formula  space group  functional  result
Cu$_{6}$Pd$_{3}$Te$_{5}$  I4/mmm, no. 139  vdW-DF-cx  volumetric mass density 8.60 g/cm3; signed distance to the hull of all other phases (positive above) 110 meV atom⁻¹; electronic density of states at the Fermi level N(E$_{F}$) 0.46 per eV per atom
La4Se3S  Pm-3m  r²SCAN+rVV10  volumetric mass density 6.24 g/cm3; signed distance to the hull of all other phases (positive above) 16 meV atom⁻¹; E$_{coh}$ 5.82 eV/atom; electronic density of states at the Fermi level N(E$_{F}$) 0.61 per eV per atom
TiO$_{2}$  Pbcn, no. 60  r²SCAN with independent particles and HSE06's gap, at 589 nm  refractive-index anisotropy Δn at 589 nm (when below the direct energy gap) 0.108; refractive index at 589 nm (for photon energies below the direct gap) 2.54
Sc$_{2}$Mo$_{3}$GeB$_{2}$  I4cm, no. 108  r²SCAN  volumetric mass density 6.91 g/cm3; E$_{coh}$ 5.67 eV/atom; electronic density of states at the Fermi level N(E$_{F}$) 0.128 per eV per atom
Ba$_{2}$CdTe$_{4}$  Pc, no. 7  r²SCAN+rVV10  volumetric mass density 5.88 g/cm3; signed distance to the hull of all other phases (positive above) 61 meV atom⁻¹; E$_{coh}$ 3.56 eV/atom
Co$_{7}$Ni$_{8}$Ga  I4/mmm, no. 139  r²SCAN  formation energy -0.05 eV/atom
GeSiTe  Cmcm, no. 63  r²SCAN+D4  magnetic moment per atom 0.00 μB per atom
SrCa$_{2}$O$_{3}$  P-3m1, no. 164  r²SCAN  formation energy -3.11 eV/atom